DFT results

## low-density non-crystalline InGaZnO$_4$ (mass density 5.24 g/cm³), O atom (neighbours Zn at 1.89 Å (which has 4 O), In at 2.02 Å (5 O), In at 2.09 Å (5 O)), quenched sample no. 3, free of defects, convolved with a 1 eV broadening function, energies calibrated on the observed peak of ZnO
LAK with a full core hole on r2SCAN geometries results
remark: not checked against measurements; a learned potential made the glass
peak cross-section of the O K-edge absorption (1st of 4 peaks): 0.83 Mb
peak cross-section of the O K-edge absorption (2nd of 4 peaks): 0.88 Mb
peak cross-section of the O K-edge absorption (3rd of 4 peaks): 0.47 Mb
peak cross-section of the O K-edge absorption (4th of 4 peaks): 0.42 Mb